DFT results

Formula	Symmetry	System	Theory	Remark	Result
MoBr4	C2/m	neutral Mo vacancy, 30-atom cell, Mo-rich	MACE-MPA-0 (machine-learned potential)	doubtful: it includes the strain energy of another functional's geometry	defect formation enthalpy ΔHf 3.11 eV
MoRu3Si2	P4/mmm	-	MS1	doubtful: it includes the strain energy of another functional's geometry	ΔEf -0.46 eV per atom